- InGaZnO4 in the amorphous phase, Zn atom (bonded to 4 O; to 5 O without the defect; 2.53 Å from the defect) at an O vacancy holding one H (charge +1; as H on metal; the missing O was bonded to 1 In, 1 Ga and 1 Zn; nearest metals Ga at 2.0 Å, In at 2.3 Å, Zn at 2.5 Å, Ga at 2.8 Å and Ga at 3.2 Å): r²SCAN (remark: such values missed their lab check; a learned potential made the glass) ⁶⁷Zn quadrupolar coupling constant C_Q 46.0 MHz, EFG asymmetry parameter η 0.16